At the B3LYP-D4/C-PCM level, the second transition state for Ti–O bond cleavage by aqueous F⁻ in the TiO$_2$ cluster model Ti(OH)$_3$-OTi(OH)$_3$ (1 further explicit water, etchant at 1 mol/L, a path on which the metal first binds the new group; at this point: Ti-O breaks) shows an interatomic distance r(Ti-O) for the bond to the departing group of 2.845 Å and a magnitude of the unstable-mode frequency of 109 1/cm.
According to B3LYP-D4/C-PCM, the Ti(OH)$_3$-OTi(OH)$_3$ cluster model of TiO$_2$ at the third transition state of titanium–oxygen bond scission by HF$_2$⁻ in water (2 further explicit waters, etchant at 1 mol/L, a path on which the metal first binds the new group; at this point: Ti-O breaks) has an interatomic distance r(Ti-O) for the bond to the departing group of 2.832 Å and a magnitude of the unstable-mode frequency of 88 1/cm.